With r²SCAN+rVV10, we obtain for a (001)-oriented SrTiO$_{3}$/SrZrO$_{3}$ perovskite superlattice (1/3 periodicity in cation planes, stress-free cell of Pc symmetry) (remark: not checked against measurements) an O contribution to the valence band maximum of 0.97, a fraction of Ti character at the bottom of the conduction band of 0.84 and a fraction of O character at the bottom of the conduction band of 0.12.
With r²SCAN+rVV10, we obtain for Sc-doped BaTiO$_{3}$ perovskite with 1 Sc on Ti sites and 1 interstitial hydrogen per 8 f.u. (lowest-energy configuration found, zero stress, space group P1) (remark: not checked against measurements) an O contribution to the valence band maximum of 0.99, a fraction of Ti character at the bottom of the conduction band of 0.90 and a fraction of O character at the bottom of the conduction band of 0.08.